Compound	Symmetry	Case	Functional	Remark	Result
Ni3AuIn2	I4mm	-	DFT-PBE	-	electronic density of states near the Fermi level (within about 0.2 eV) 0.662 states/eV per atom
Tl2As2HfS6	P-3	-	GLLB-SC	-	hole effective mass mh* harmonically averaged over directions 0.649 m0
LuIn2Si	P4/mmm	-	PET-MAD-S 1.6 (machine-learned potential)	-	volume 21.3 Å³ per atom
MoO3	-	sheet	DFT-HSE06	-	ionization potential (IP) 9.58 eV
Cd2ZnSeTe2	Imm2	[010]–[001] shear strain: +6.75%	Stillinger-Weber (force field)	-	energy difference ΔE with respect to the unstrained lattice 12.23 meV per atom; shearing stress 1.943 GPa
CuBiPI	R3m	-	PET-OMat-S (machine-learned potential)	without LO-TO splitting	ω_max(Γ) 252 cm⁻¹
Sr2FeAlO5	Ima2	-	PBE+U	-	largest on-site spin moment 4.220 μB
Co2OF2	I4/mmm	-	PBE+U	-	largest on-site spin moment 2.690 μB
Sr2TiSnO6	P4/mmm	-	HSE03	-	theoretical lowest direct bandgap 3.644 eV
AuCuSn2	P-3m1	-	PBEsol+SOC	-	electronic density of states near the Fermi level (within about 0.2 eV) 0.324 states/eV per atom; mean Fermi velocity ⟨vF⟩ 11.18 10⁵ m/s
ZrSeTe	P-6m2	-	DFT (LDA)	doubtful: it includes the strain energy of another functional's geometry	enthalpy of formation -0.97 eV per atom
ordered Hg0.5Zn0.5Se	R-3m	-	PET-MAD-S 1.6 (machine-learned potential)	-	enthalpy of formation -0.31 eV per atom